First-principles data

## YAgSi [P-62m], on the lattice of LuAgSi
rev-vdW-DF2 results
electronic density of states near the Fermi level (within about 0.2 eV): 0.156 states/eV per atom

## Pd₃SeS₅ [R3]
HSE06+D3(BJ) results
electronic density of states near the Fermi level (within about 0.2 eV): 0.183 states/eV per atom